Computed values

HSE06@PBE gives SrAl2HfO6 (I-42m) (on the lattice of BaAl2HfO6) a calculated smallest valence-to-conduction band gap at the same k-point of 5.049 eV.